Calculated properties

Crystal & Symmetry & Method & Remark & Incompressibility [GPa] \\
\hline
ZrRh & Cmcm & r2SCAN & - & 174 \\
As$_{2}$HfMn$_{4}$ & #136 & MACE-MPA-0 (machine-learned potential) & - & 128 \\
NiTa & #129 & PBEsol & - & 230 \\
IrPt$_{2}$Rh$_{3}$Ru & #8 & PBEsol & - & 314 \\
Ru2Ir2CuAl3 & R-3m & PET-OMAD-S (machine-learned potential) & - & 220 \\
Co4Se4Br3Cl & P1 & r2SCAN+rVV10 & - & 37 \\
CdCs$_{2}$Pb & #63 & PET-OMat-S (machine-learned potential) & - & 9 \\
Ni$_{12}$Re$_{2}$W & #87 & MACE-MPA-0 (machine-learned potential) & - & 246 \\
O$_{6}$PbSnTi$_{2}$ & #38 & PBEsol & - & 71 \\
S$_{4}$SnW & #1 & r2SCAN+rVV10 & - & 40 \\
ordered W$_{0.25}$Mo$_{0.75}$SeTe & #8 & PET-OMat-S+D3(BJ) (machine-learned potential) & - & 55 \\
Au$_{3}$CuGa$_{2}$ & #59 & PET-MAD-S 1.6 (machine-learned potential) & - & 98 \\
Al$_{2}$GaPSb$_{2}$ & #44 & PBEsol & - & 61 \\
C$_{4}$Nb$_{3}$Sc$_{2}$ & #12 & PET-OMAD-S (machine-learned potential) & - & 182 \\
Co$_{2}$NiRh & #99 & SevenNet-l3i5 (machine-learned potential) & - & 220 \\
ordered In$_{0.4}$Ga$_{0.4}$Al$_{0.2}$As & #119 & PET-OMAD-S (machine-learned potential) & - & 60 \\
Cd2STe & I-42d & r2SCAN & - & 49 \\
ordered Sr$_{0.5}$Ca$_{0.5}$BiO$_{3}$ & #146 & MACE-MPA-0 (machine-learned potential) & doubtful: this method may have relaxed the cell to another structure than the given one & 100 \\
Sc3ZnN & Cmcm & MACE-MPA-0 (machine-learned potential) & - & 85 \\
Rb2MgI4 & I4/mmm & PET-OMAD-S (machine-learned potential) & - & 13 \\
Ge$_{3}$NbTa$_{4}$ & #140 & PBEsol & - & 208 \\
C$_{3}$Hf$_{5}$O$_{2}$Zr & #1 & r2SCAN & - & 206 \\
PScTi & #129 & PET-OMAD-S (machine-learned potential) & - & 120 \\
ordered Hf$_{0.75}$Zr$_{0.25}$IrSb & #111 & PBEsol & - & 154 \\
IrNiTaZn & #119 & PBEsol & - & 242 \\
AgCuInPd$_{2}$ & #160 & PET-OMAD-S (machine-learned potential) & - & 131 \\
Ge$_{7}$Si$_{4}$Sn & #6 & PBEsol & - & 74 \\
CaLa$_{2}$Zn & #99 & PBEsol & - & 29 \\
Sc4ZrN5 & Immm & PBEsol & - & 225 \\
Ga$_{4}$InO$_{12}$Sc$_{3}$ & #12 & PBEsol & - & 188 \\
Cu$_{2}$HgSe$_{2}$SnTe$_{2}$ & #5 & PBEsol & - & 56 \\
Ag$_{7}$Au$_{3}$ & #12 & PBEsol & - & 135 \\